RPBE on r2SCAN+rVV10 geometries run on single Re atom on suspended 1H-MoS2 monolayer with a 21.8° 5-7 tilt grain boundary having Mo-Mo bonds (remark: the same calculation in r2SCAN+rVV10 missed its lab check; the saddle is unconfirmed; a second code binds it more weakly) finished: relative energy of the permeation transition state (reference: isolated atom) = -4.32 eV
harmonic transition-state theory on RPBE//rev-vdW-DF2 run on reaction C2* → 2 C* on Al-terminated γ-TiAl(110) (remark: the saddle has no imaginary mode on a rigid slab; the surface itself rearranges; the barrier may be too low, as DFT didn't follow the whole path) finished: log10 of the forward rate constant in s⁻¹ at 200 °C = 2.9, log10 of the forward rate constant in s⁻¹ at 300 °C = 4.6, log10 of the forward rate constant in s⁻¹ at 400 °C = 5.8, log10 of the reverse rate coefficient in s⁻¹ per surface site at 300 °C, for unit coverages of the reacting species = 2.2
r2SCAN+rVV10 run on (0001) surface of wurtzite CoO bearing 5.7 bridging OH groups per square nanometre, representing cobalt native oxide, reaction RuCp2 → Ru(C5H5)* + C5H5* (RuCp2 = bis(cyclopentadienyl)ruthenium), surface cell area 1.40 nm² (remark: not checked against measurements) finished: E(adsorbed products) − E(separated reactants) = 0.46 eV
PBE0-D3(BJ)//ωB97X-D3(BJ) run on gas-phase dissociative ionization e⁻ + Ir(thd)(CO)2 → Ir(CO)2 + thd⁺ (rearranged) + 2 e⁻, thd: 2,2,6,6-tetramethyl-3,5-heptanedionato (remark: not checked against measurements) finished: thermochemical threshold at 0 K = 10.74 eV
ωB97M-V//r2SCAN+rVV10 run on amorphous SiO2 with 4.1 OH per nm², reaction O-[C3H9Si]* + Ru(EtCp)2 → O-Ru(EtCp)* + [C3H9Si]EtCp (Ru(EtCp)2 = bis(ethylcyclopentadienyl)ruthenium) at a full inhibitor layer of hexamethyldisilazane (bound by SiMe3(NHSiMe3) + H* → SiC3H9* + SiC3H11N; 2.8 per nm²), less one molecule per cell,, 1.45 nm² cell (remark: not checked against measurements; a higher saddle may lie on the way; from a constrained structure, not a true saddle; one patch of a glass that a learned potential made; the slab has a lower form) finished: ΔE‡ relative to the separated reactants = 2.96 eV, E_a from the adsorbed state = 3.80 eV
ωB97M-V//ωB97X-D3(BJ) run on gaseous WH6, name: tungsten hexahydride finished: E(cation//rearranged cation) − E(cation//neutral) = -2.33 eV, energy change of the anion on relaxation from the neutral geometry = -0.55 eV
harmonic transition-state theory on RPBE//rev-vdW-DF2 run on *SiCl2 → *SiCl + *Cl on NbSi2(10-12) (Si-terminated) finished: log10 of the forward rate constant in s⁻¹ at 200 °C = 9.6, log10 of the forward rate constant in s⁻¹ at 300 °C = 10.1, log10 of the forward rate constant in s⁻¹ at 400 °C = 10.4, log10 of the reverse rate coefficient in s⁻¹ per surface site at 300 °C, for unit coverages of the reacting species = 4.7, log10 of the reactive sticking coefficient at 300 °C = 0.0
rev-vdW-DF2 run on Ta(CH3O)5(NH3)_ad on N-term. ε-TaN(10-11) (remark: this method missed its lab check) finished: formation energy with Ta(s), CH4(g), H2O(g), NH3(g) and H2(g) as reference species = -2.98 eV